Calculated properties

Ge3O4 (P4_2/mbc), S_O, Wyckoff site 8g, x = 0.33, y = 0.83, z = 0.25, growth conditions minimizing the defect's E_form by r²SCAN with HSE06 band edges (remark: further charges may be stable) => defect formation energy at mid-gap 1.38 eV
κ-AlF3(110) surface, 2 F (out of 3 F) termination above F (out of 3 F) and Al2F2 by r²SCAN => surface energy σ 1.10 J/m^2
cubic La2O3 (Ia-3), interstitial Li, in the growth that favours it most by r²SCAN with HSE06 band edges (remark: further charges may be stable) => defect formation energy of the +1 charge state for E_F at the valence band edge -3.65 eV
stannite-type Ag2FeSnS4(001) surface, half a layer of Ag termination above 2 S, pattern: 2 of 2 that end so, from the bulk band edges by r²SCAN => ionisation energy 4.78 eV
AgSbSO2F6(10-1) surface (P2_1/c), 4 F termination above F, from the bulk band edges by HSE => ionisation energy 8.63 eV
SrAgZn(101) surface (Imm2), Sr termination above Sr and 2 Ag by r²SCAN => work function 2.62 eV
Cu2HgSiSe4(112) surface (I-42m), Se termination above Cu2HgSi, from the bulk band edges by HSE => ionisation energy 6.51 eV
AlN, V_N–Ga_Al complex by HSE => pairing energy ((Ga_Al–V_N)^••• from Ga_Al^× + V_N^•••, positive means attraction) 0.40 eV, pairing energy ((Ga_Al–V_N)^•• from Ga_Al^× + V_N^••, positive means attraction) 0.39 eV, pairing energy ((Ga_Al–V_N)^• from Ga_Al^× + V_N^•, positive means attraction) 0.48 eV, pairing energy ((Ga_Al–V_N)^× from Ga_Al^× + V_N^×, positive means attraction) 0.66 eV, pairing energy ((Ga_Al–V_N)′ from Ga_Al^× + V_N′, positive means attraction) 0.94 eV, pairing energy ((Ga_Al–V_N)′′ from Ga_Al^× + V_N′′, positive means attraction) 1.11 eV